{"compound": "Mg3SSe2", "space_group": "P-3m1", "system": "Al substituting for Mg (next to 6 Se), 16.7% Al", "method": "r²SCAN", "remark": "doubtful", "net spin magnetic moment per cell [μB]": 0.344, "maximum site-projected spin moment [μB]": 0.088}
{"compound": "α-divanadium pentoxide", "system": "neutral vacancy on the oxygen sublattice (v_O) (3-fold site), calculated in a cell of 28 atoms", "method": "PBE+D3(BJ)", "remark": "doubtful: the moment doesn't fit the electron count, so bands are partly filled on this k-mesh", "net spin magnetic moment per cell [μB]": 1.876, "maximum site-projected spin moment [μB]": 0.536}